DFT results

lead sesquioxide(001) surface in Pnma, 5.9 Å slab
functional: r²SCAN
electron affinity: 3.9 eV

InAl2AsSb2(010) surface in Imm2, 12.9 Å slab
functional: WC
electron affinity: 4.1 eV